At the r2SCAN-D4//ωB97X-D3(BJ) level, the gas-phase ion-pair formation e⁻ + MoCp2F2 → MoCpF2⁺ + Cp⁻ + e⁻ (remark: not checked against measurements; a ground state's spin is unsure) shows a thermochemical threshold energy at 0 K of 7.69 eV.
According to PBE0-D3(BJ)//ωB97X-D3(BJ), the gas-phase dissociative electron attachment e⁻ + HNsBu2 → NsBu2⁻ + H (parent molecule: di-sec-butylamine) (remark: not checked against measurements) has a thermochemical threshold energy at 0 K of 3.04 eV.
At the B2GP-PLYP-D3(BJ)//ωB97X-D3(BJ) level, the gas-phase dissociative electron attachment e⁻ + CoOBr → CoO⁻ + Br (remark: not checked against measurements; a ground state's spin is unsure) shows a thermochemical threshold energy at 0 K of 2.21 eV.
According to ωB97M-V//ωB97X-D3(BJ), the gas-phase dissociative ionization e⁻ + NiPr → iPr + N⁺ + 2 e⁻ (parent molecule: isopropylnitrene) (remark: not checked against measurements) has a thermochemical threshold energy at 0 K of 17.67 eV.
According to ωB97M-V//ωB97X-D3(BJ), the gas-phase dissociative ionization e⁻ + Ru(cod)(CO) → Ru(cod)⁺ + CO + 2 e⁻ (cod: 1,5-cyclooctadiene) (remark: not checked against measurements; far from the other functionals) has a thermochemical threshold energy at 0 K of 7.58 eV.
At the B2GP-PLYP-D3(BJ)//ωB97X-D3(BJ) level, the gas-phase dissociative electron attachment e⁻ + Cr(CO)4 → Cr(CO)3⁻ + CO (remark: not checked against measurements; the double hybrid and the other functionals disagree; a ground state's spin is unsure) shows a thermochemical threshold energy at 0 K of 1.62 eV.
According to r2SCAN-D4//ωB97X-D3(BJ), the gas-phase dissociative ionization e⁻ + InCl3(py) → InCl2(py) + Cl⁺ + 2 e⁻ (py: pyridine) (remark: not checked against measurements) has a thermochemical threshold energy at 0 K of 16.98 eV.
At the PBE0-D3(BJ)//ωB97X-D3(BJ) level, the ionizing collision of an electron with a free PHCl molecule producing PH + Cl⁺ + 2e (remark: not checked against measurements) shows a thermochemical threshold energy at 0 K of 16.35 eV.
According to B2GP-PLYP-D3(BJ)//ωB97X-D3(BJ), the gas-phase dissociative ionization e⁻ + SnCl3(NSi2H6) → SnCl3 + NSi2H6⁺ (rearranged) + 2 e⁻ (remark: not checked against measurements) has a thermochemical threshold energy at 0 K of 9.14 eV.
According to ωB97M-V//ωB97X-D3(BJ), Mg(OH)⁻ formation through loss of neutral OH in DEA to gaseous Mg(OH)2 (remark: not checked against measurements) has a thermochemical threshold energy at 0 K of 3.51 eV.
According to r2SCAN-D4//ωB97X-D3(BJ), the gas-phase dissociative electron attachment e⁻ + SiMe2(OSiH3) → SiMe(OSiH3) + CH3⁻ (remark: not checked against measurements) has a thermochemical threshold energy at 0 K of 2.56 eV.
According to r2SCAN-D4//ωB97X-D3(BJ), the gas-phase dissociative electron attachment e⁻ + LaCl3(AsH3) → LaCl3⁻ + AsH3 (remark: not checked against measurements) has a thermochemical threshold energy at 0 K of -0.95 eV.
According to CCSD(T)//ωB97X-D3(BJ), dissociative electron ionisation of isolated RuCl(CO) (products: RuCl, CO⁺, 2 e⁻) (remark: not checked against measurements; a ground state's spin is unsure) has a thermochemical threshold energy at 0 K of 15.92 eV.
At the r2SCAN-D4//ωB97X-D3(BJ) level, the gas-phase dissociative electron attachment e⁻ + Se(vinyl)Cl → SeCl + C2H3⁻ (remark: not checked against measurements) shows a thermochemical threshold energy at 0 K of 2.43 eV.
According to B2GP-PLYP-D3(BJ)//ωB97X-D3(BJ), the gas-phase dissociative ionization e⁻ + LuOF → LuO + F⁺ + 2 e⁻ (remark: not checked against measurements) has a thermochemical threshold energy at 0 K of 23.00 eV.
At the r2SCAN-D4//ωB97X-D3(BJ) level, dissociative electron attachment to gas-phase Lu(OH)2 forming OH⁻ and Lu(OH) (remark: not checked against measurements) shows a thermochemical threshold energy at 0 K of 3.18 eV.
At the B2GP-PLYP-D3(BJ)//ωB97X-D3(BJ) level, the gas-phase dissociative electron attachment e⁻ + AlMe(OH2) → Al(OH2)⁻ (rearranged) + CH3 (remark: not checked against measurements) shows a thermochemical threshold energy at 0 K of 0.17 eV.
At the CCSD(T)//ωB97X-D3(BJ) level, the gas-phase electron-impact dissociative ionization e + VOBr → VBr⁺ + O + 2e (remark: not checked against measurements; some of this molecule's thresholds have a large triples correction) shows a thermochemical threshold energy at 0 K of 14.13 eV.
At the ωB97M-V//ωB97X-D3(BJ) level, the gas-phase dissociative ionization e⁻ + SnH2(AsH3) → SnH2⁺ (as loosely held pieces) + AsH3 + 2 e⁻ (remark: not checked against measurements) shows a thermochemical threshold energy at 0 K of 8.17 eV.
According to r2SCAN-D4//ωB97X-D3(BJ), the gas-phase dissociative ionization e⁻ + Te(OH)(OiPr) → Te(OH)⁺ + OiPr + 2 e⁻ (remark: not checked against measurements) has a thermochemical threshold energy at 0 K of 10.83 eV.
According to B2GP-PLYP-D3(BJ)//ωB97X-D3(BJ), the Ge(NH2)3 + Cl⁻ channel of DEA to gaseous GeCl(NH2)3 (remark: not checked against measurements) has a thermochemical threshold energy at 0 K of 0.73 eV.
According to ωB97M-V//ωB97X-D3(BJ), dissociative electron attachment to gas-phase RuF2(NH2) forming NH2⁻ and RuF2 (remark: not checked against measurements; a ground state's spin is unsure) has a thermochemical threshold energy at 0 K of 1.47 eV.
At the B2GP-PLYP-D3(BJ)//ωB97X-D3(BJ) level, the gas-phase dissociative ionization e⁻ + Hf(vinyl)(OMe)3 → Hf(OMe)3⁺ + C2H3 + 2 e⁻ (remark: not checked against measurements) shows a thermochemical threshold energy at 0 K of 9.67 eV.
At the PBE0-D3(BJ)//ωB97X-D3(BJ) level, dissociative electron ionisation of isolated Rh(SiH3)(CO) (products: Rh(CO), SiH3⁺, 2 e⁻) (remark: not checked against measurements) shows a thermochemical threshold energy at 0 K of 11.04 eV.
According to CCSD(T)//ωB97X-D3(BJ), the gas-phase dissociative electron attachment e⁻ + PbI4 → PbI3⁻ + I (remark: not checked against measurements) has a thermochemical threshold energy at 0 K of -2.78 eV.
At the r2SCAN-D4//ωB97X-D3(BJ) level, the gas-phase dissociative electron attachment e⁻ + CoMe(CO) → Co(CO)⁻ + CH3 (remark: not checked against measurements) shows a thermochemical threshold energy at 0 K of 1.62 eV.
At the r2SCAN-D4//ωB97X-D3(BJ) level, the ionizing collision of an electron with a free CHF2CN molecule producing CHFCN + F⁺ + 2e (parent molecule: difluoroacetonitrile) shows a thermochemical threshold energy at 0 K of 21.82 eV.
According to ωB97M-V//ωB97X-D3(BJ), the gas-phase dissociative electron attachment e⁻ + PH2Me → PH2 + CH3⁻ (remark: not checked against measurements) has a thermochemical threshold energy at 0 K of 3.01 eV.
At the CCSD(T)//ωB97X-D3(BJ) level, the gas-phase dissociative electron attachment e⁻ + EtNH2 → CH2NH2⁻ + CH3 (parent molecule: ethylamine) (remark: not checked against measurements) shows a thermochemical threshold energy at 0 K of 3.97 eV.
At the PBE0-D3(BJ)//ωB97X-D3(BJ) level, the gas-phase dissociative ionization e⁻ + InMe(NiPr2) → In(NiPr2) + CH3⁺ + 2 e⁻ (remark: not checked against measurements) shows a thermochemical threshold energy at 0 K of 10.73 eV.
At the r2SCAN-D4//ωB97X-D3(BJ) level, the ionizing collision of an electron with a free CF2Br molecule producing CFBr + F⁺ + 2e (remark: not checked against measurements) shows a thermochemical threshold energy at 0 K of 21.79 eV.
According to ωB97M-V//ωB97X-D3(BJ), Si(NH2)3⁻ formation through loss of neutral NH2 in DEA to gaseous Si(NH2)4 (remark: not checked against measurements) has a thermochemical threshold energy at 0 K of 4.11 eV.